Calculated properties

Calculations on trigonal ordered Mg0.5Zn0.5IrGa (#164) with PBEsol yield a ΔEf of -0.33 eV atom⁻¹.
With r2SCAN, we obtain for monoclinic ordered Hf0.5Zr1.5ZnN (#8) a ΔEf of -1.08 eV atom⁻¹.